r²SCAN gives CTAS (Ca3Al3TaSi2O14) a bulk modulus of 114 GPa.